DFT results

* monoclinic Sc2 Ta1 (space group C2/m, No. 12): r²SCAN average interband ε₂ between 800 and 2500 nm 35
* hexagonal Ge1 Mn1 Ru1 (space group P6̄2m, No. 189): r²SCAN average interband ε₂ between 800 and 2500 nm 15
* tetragonal Co1 Ga1 Ir1 Nb1 (space group I4̄m2, No. 119): r²SCAN average interband ε₂ between 800 and 2500 nm 34
* rhombohedral Ca3 Pt1 Zn8 (space group R3̄m, No. 166): r²SCAN average interband ε₂ between 800 and 2500 nm 48
* tetragonal Mg1 Ru2 V1 (space group P4/mmm, No. 123): r²SCAN average interband ε₂ between 800 and 2500 nm 27
* tetragonal Ag6 Sb1 Zn1 (space group P4/mmm, No. 123): r²SCAN average interband ε₂ between 800 and 2500 nm 44
* tetragonal Ag1 Mg1 Zr4 (space group P4/mmm, No. 123): r²SCAN average interband ε₂ between 800 and 2500 nm 40
* hexagonal C1 Ge1 Ta1 Ti1 (space group P6₃mc, No. 186): r²SCAN average interband ε₂ between 800 and 2500 nm 30
* orthorhombic C5 Ni2 Sc4 (space group Pmm2, No. 25): r²SCAN average interband ε₂ between 800 and 2500 nm 11
* Zr3RuN (space group Cmcm): r²SCAN average interband ε₂ between 800 and 2500 nm 38
* orthorhombic Hf1 V1 W1 (space group Imma, No. 74): r²SCAN average interband ε₂ between 800 and 2500 nm 43
* orthorhombic Au1 Ga1 Nb1 Zn1 (space group Pmmm, No. 47): r²SCAN average interband ε₂ between 800 and 2500 nm 20
* monoclinic Mo1 Ru5 (space group Cm, No. 8): r²SCAN average interband ε₂ between 800 and 2500 nm 59
* hexagonal As2 Ni2 Sr1 Zr1 (space group P6₃/mmc, No. 194): r²SCAN average interband ε₂ between 800 and 2500 nm 17
* tetragonal Al1 C1 Mn1 Sc2 (space group P4/mmm, No. 123): r²SCAN average interband ε₂ between 800 and 2500 nm 20
* orthorhombic B4 Ni1 Y1 (space group Pbam, No. 55): r²SCAN average interband ε₂ between 800 and 2500 nm 27
* hexagonal La2 P1 Pd2 Sb1 (space group P6̄m2, No. 187): r²SCAN average interband ε₂ between 800 and 2500 nm 8.1
* hexagonal Sn3 Y2 Zn6 (space group P6̄2m, No. 189): r²SCAN average interband ε₂ between 800 and 2500 nm 25
* orthorhombic Al2 Sn1 Ta5 (space group Fmmm, No. 69): r²SCAN average interband ε₂ between 800 and 2500 nm 33
* orthorhombic C2 Ga1 Zr4 (space group Cmcm, No. 63): r²SCAN average interband ε₂ between 800 and 2500 nm 24
* hexagonal Al3 Pd1 Sc3 Si2 (space group P6̄2m, No. 189): r²SCAN average interband ε₂ between 800 and 2500 nm 22
* monoclinic Ga3 Pt7 (space group C2/m, No. 12): r²SCAN average interband ε₂ between 800 and 2500 nm 47
* tetragonal Cr1 Mo2 W1 (space group P4mm, No. 99): r²SCAN average interband ε₂ between 800 and 2500 nm 51
* orthorhombic Nb1 Sn2 Ti3 (space group Cmmm, No. 65): r²SCAN average interband ε₂ between 800 and 2500 nm 36
* La6Ru2Ga (space group C2/m): r²SCAN average interband ε₂ between 800 and 2500 nm 41
* tetragonal Al4 Mn1 Rh5 (space group P4/mmm, No. 123): r²SCAN average interband ε₂ between 800 and 2500 nm 28
* trigonal Al6 Cu3 Rh1 (space group P3m1, No. 156): r²SCAN average interband ε₂ between 800 and 2500 nm 22
* tetragonal Al1 Au5 Bi1 (space group P4/mmm, No. 123): r²SCAN average interband ε₂ between 800 and 2500 nm 58
* LaScSn (space group P4/nmm): r²SCAN average interband ε₂ between 800 and 2500 nm 15
* orthorhombic B3 Co1 Hf1 (space group Cmcm, No. 63): r²SCAN average interband ε₂ between 800 and 2500 nm 28
* tetragonal Rh2 Si1 Zn2 (space group P4/mbm, No. 127): r²SCAN average interband ε₂ between 800 and 2500 nm 9.8
* SrSnAs (space group P4/nmm): r²SCAN+rVV10 average interband ε₂ between 800 and 2500 nm 4.9